DFT results

Na2Li2TcO4 (space group C2/m) was studied in r²SCAN, where its E_f equals -1.85 eV atom⁻¹.
Within r²SCAN, β1-NdMg3 is found to have an E_f of -0.15 eV atom⁻¹.